Calculated properties

Task: estimate the r2SCAN meta-GGA result for V9Ti2Re in No. 65.
Answer: largest V–ligand distance in the first coordination shell 3.190 angstrom

Task: estimate the GGA-PBEsol result for ordered Mg0.75Zn0.25O in No. 44 (pressure: 4 GPa).
Answer: min. optical phonon freq. at Γ (imag. as negative) 170.4 cm-1, mean phonon thermal conductivity κph at a temperature of 300 K 27.57 W m⁻¹ K⁻¹ and average lattice thermal conductivity of the isotopically pure crystal at 300 K 28.64 W m⁻¹ K⁻¹

Task: estimate the HSE06 hybrid DFT result for SnIn2Se4 in No. 166 (remark: doubtful: it includes the strain energy of another functional's geometry).
Answer: E_f -0.5 eV/atom

Task: estimate the GGA-PBEsol result for Sr2F2ClBr in P4mm.
Answer: static refractive index n(0) averaged over directions 1.775 and optical birefringence (extraordinary minus ordinary) -0.032

Task: estimate the rev-vdW-DF2 result for AlAsSiS in P3m1.
Answer: mh* (harmonic average over directions) 0.422 m_e, Voigt–Reuss–Hill shear modulus 20.55 GPa, VRH-averaged elastic modulus E 51.28 GPa, elastic stiffness constant C11 122.6 GPa and elastic stiffness constant C12 27.71 GPa

Q: What does PBEsol+D3(BJ) give for Al3B2As5 in Imm2 (on the lattice of Al3B2P5) (remark: doubtful: the gap is so narrow that the bands may be crossed or inverted)?
A: The computed smallest direct gap is 0.045 eV.

Task: estimate the PBEsol+SOC result for InVO2 in No. 166.
Answer: total magnetic moment per atom 0.4 μ_B/atom

Task: estimate the RS-DDH result for K2HfTeO6 in No. 225.
Answer: computed smallest direct gap 5.163 eV

Task: estimate the GGA-PBEsol result for Sr3OS2 in P-3m1.
Answer: min. optical phonon freq. at Γ (imag. as negative) 81.98 cm-1, average high-frequency dielectric constant 4.752, static refractive index n(0) averaged over directions 2.180 and optical birefringence (extraordinary minus ordinary) 0.000

Task: estimate the HSE06 hybrid DFT result for LuNbN2 in No. 194.
Answer: min. optical phonon freq. at Γ (imag. as negative) 88.48 cm-1

Q: What does GGA-PBEsol give for MgMoS4 in P2/c (remark: without LO-TO splitting)?
A: The top zone-centre optical mode is 437 cm-1.

Task: estimate the HSE06 hybrid DFT result for La2Rh4NiPdB2 in No. 139 (under uniaxial strain of -3% in the [001] direction).
Answer: mean density of states in a window of roughly ±0.2 eV centred on EF 0.106 states/eV per atom, strain energy 9.861 meV per atom and stress along the uniaxial loading direction (positive for tension) -7.127 GPa